First-principles data

Ti2Mg (space group I4/mmm) by RPA@r²SCAN → heat of formation 0.03 eV atom⁻¹